Computed values

* Sn6GaBa2 in Fm-3m, germanium on the gallium site (Ge_{Ga}), 1/4 substitution: r²SCAN electronic density of states near the Fermi level (within about 0.4 eV) 0.473 states/eV per atom
* BiGaO4 in Cmmm, (010) face, 10.1 Å thick film: PBEsol+D3(BJ) calculated band gap E_g 0.17 eV
* ordered LaIn0.2Al0.8 in P4/mmm, lead on the aluminum site (Pb_{Al}) (site 2 of 2), 1/16 substitution: vdW-DF-cx (remark: doubtful: it includes the strain energy of another functional's geometry) substitution energy -0.33 eV
* CdHg2Zn2Te5 in I-4m2, (100) surface, 6.7 Å film: r²SCAN E_surf 0.25 J/m2
* Ag4Sb3AsSe4 in Pm: WC electronic density of states near the Fermi level (within about 0.4 eV) 0.119 states/eV per atom
* TlSe-type InGaSe2 in I4/mcm: HSE calculated band gap E_g 0.00 eV
* Al2NP in Pmc21, (110) face, 12.0 Å thick film: HISS calculated minimum direct band gap 2.882 eV
* Ga2Ag2GeO6 in C2/m: GGA-PBEsol formation energy -1.40 eV atom⁻¹
* Al6C3N2 in R-3m, beryllium on the aluminum site (Be_{Al}) (next to 1 N), 1/24 substitution: vdW-DF-cx calculated largest energy gap near the Fermi level 0.796 eV, calculated gap between the highest occupied and lowest unoccupied levels 0.000 eV
* ordered Sc0.4In0.4Ga0.2N in Immm, neutral fluorine at an interstitial site (F_{i}), 30-site supercell: r²SCAN maximum host-atom displacement 1.911 Å
* NiRbC2N2Br in I4/mmm, neutral nickel vacancy (V_{Ni}) (next to 4 N), 28-site supercell: GGA-PBEsol (remark: doubtful: the moment doesn't fit the electron count, so bands are partly filled on this k-mesh) M_tot per cell 1 Bohr magnetons, largest local magnetic moment (spin contribution) 0.400 Bohr magnetons
* ordered KFeAl0.5Ga0.5H6 in C2: DD-RSH-CAM calculated band gap E_g 4.83 eV
* L12 Co3Ti, rhenium on the cobalt site (Re_{Co}), dopant: Re, 8.33%: GGA-PBEsol average distance from the dopant site to its 12 nearest neighbors 2.563 Å, relative change in mean atomic volume 1.779 %
* RhBaTeO6, film, in (11-20) orientation,, thickness ≈ 8 Å, indices referred to the ordered cell, Se substituted for the outermost O: HSE vacuum work function 5.58 eV
* ZrBi2SrO6 in R3, neutral bismuth on the strontium site (Bi_{Sr}), 40-atom host supercell, chemical potentials taken from the elemental phases: GGA-PBEsol defect formation energy 5.32 eV
* Hf2VSe4S2 in C2/m: HSE largest local magnetic moment (spin contribution) 1.144 Bohr magnetons